Computed values

Mg<sub>2</sub>CdZnSe<sub>4</sub> [I-42m], temperature: 300, mass of: Mg, mass: 89.0
functional: Boltzmann equation in r2SCAN+rVV10, with Mg's mass set to 89
r2SCAN Boltzmann-transport lattice thermal conductivity κ<sub>lat</sub> at 300 K, averaged over x, y and z, with the mass of one element artificially changed: 7.46 W/(m·K)
lattice thermal conductivity along the most conductive direction at 300 K (BTE, r2SCAN, atomic mass of one element changed): 7.58 W/(m·K)
lattice thermal conductivity along the least conductive direction at 300 K (BTE, r2SCAN, one element's atomic mass modified): 7.21 W/(m·K)
ratio of κ<sub>ph</sub> along the most conductive direction to that along the least conductive at 300 K with one element assigned a different mass (Boltzmann transport, r²SCAN meta-GGA): 1.05
isotopically pure average lattice thermal conductivity at 300 K (r2SCAN, BTE, one element's mass changed): 7.66 W/(m·K)
mean phonon Γ/ω at 300 K (r2SCAN BTE, atomic mass of one species altered): 1.42 %

Sr<sub>2</sub>Cu(PO<sub>4</sub>)<sub>2</sub> [C2/m]
functional: r2SCAN+U
mass per unit volume: 3.85 g/cm3

Ti<sub>2</sub>Zn<sub>3</sub>Al<sub>3</sub> [Pmmm]
functional: r2SCAN+rVV10
shear modulus: 88 GPa
Young modulus: 212 GPa

Li2BaSi [Pmmn], (111) surface
functional: r2SCAN
γ<sub>surf</sub>: 0.6 J/m^2

BaCa<sub>2</sub>MgSi<sub>2</sub>O<sub>8</sub> [P-3]
functional: r2SCAN
mass per unit volume: 4.08 g/cm3
E<sub>hull</sub> (compound itself excluded from the hull): -8 meV per atom
cohesive energy E<sub>c</sub>: 6.12 eV/atom

MgSc<sub>2</sub>O<sub>4</sub> [Cmce], (001) face
functional: r2SCAN
remark: perhaps lowered by a distortion
γ<sub>surf</sub>: 0.9 J/m^2

Ba<sub>2</sub>Pd [Pnma], start: PBEsol
functional: G₀W₀@PBEsol
τ<sub>e</sub> at 2 eV (G₀W₀, PBEsol starting point): 2.5 fs
electron IMFP at 2 eV from PBEsol-based G0W0: 0.5 nm
hole lifetime at 2 eV (G0W0 on PBEsol): 8.1 fs
hot-hole inelastic scattering length at 2 eV by G0W0 starting from PBEsol: 0.6 nm
electron IMFP at 5 eV from PBEsol-based G0W0: 0.2 nm

Na2Ge(OH)6 [P-3]
functional: r2SCAN+rVV10
mass per unit volume: 2.84 g/cm3
E<sub>hull</sub> (compound itself excluded from the hull): -15 meV per atom
cohesive energy E<sub>c</sub>: 3.96 eV/atom

GaSI [Pca2<sub>1</sub>]
functional: r2SCAN+rVV10
ε(0): 7

Ca2GaSi3 [Imm2]
functional: r2SCAN, harmonic
min. optical phonon freq. at Γ (DFT-r2SCAN, neg. if imag.): 69 cm^-1
r2SCAN frequency of the highest-lying Γ phonon before the LO-TO correction: 447 cm^-1
ω<sub>min</sub> at cell-doubling q-points (r2SCAN, negative if imaginary): 47 cm^-1
max. imag. phonon freq. (r2SCAN, listed as negative, 0 if none): 0 cm^-1
maximum phonon wavenumber at the r2SCAN level: 448 cm^-1
first moment of the normalized r2SCAN phonon density of states: 211 cm^-1

Sc<sub>3</sub>AlO<sub>6</sub> [R-3], temperature: 300, grain: 20, mass of: Sc, mass: 175.0
functional: Boltzmann equation in r2SCAN, with Sc's mass set to 175
average lattice thermal conductivity at 300 K for a grain size of 20 nm (BTE, r2SCAN, atomic mass of one element modified): 3.27 W/(m·K)

CaSmAlO<sub>4</sub> [I4mm]
functional: HSE06
remark: 4f levels left out
computed E<sub>g</sub> (direct): 5.39 eV
computed electronic band gap E<sub>g</sub> with SOC included: 4.83 eV

Dy<sub>2</sub>MnPdO<sub>6</sub> [P2<sub>1</sub>/c]
functional: r2SCANh
remark: 4f levels left out
computed E<sub>g</sub> (direct): 2.02 eV

HoTiTaO6 [P21/c]
functional: r2SCANh
high-frequency relative permittivity: 4.55
minimum optical phonon frequency at q = 0: 68 cm^-1
top of the phonon spectrum at Γ with the LO–TO correction applied: 878 cm^-1

Zn<sub>2</sub>TeSe [R3m]
functional: AMSET without the carriers' screening of phonons (r2SCAN's bands fitted to HSE06's, with spin-orbit coupling)
μ<sub>n</sub> at 900 K from AMSET: 93 cm²/(V s)
(S²σ)_max (n-type, T = 900 K, AMSET): 5.7 μW/(cm K²)
thermoelectric power from AMSET for 10¹⁹ electrons/cm³ at 900 K: -205 μV K⁻¹
maximum figure of merit zT under electron doping at 900 K using an assumed lattice thermal conductivity: 0.39
AMSET-calculated n-type mobility at 900 K along the axis with the second-highest mobility: 98 cm²/(V s)
electron POP scattering rate at 900 K (undoped crystal): 104.8 per ps

Ca2FeMoO6 [P2_1/c]
functional: r2SCAN
bulk elastic modulus: 172 GPa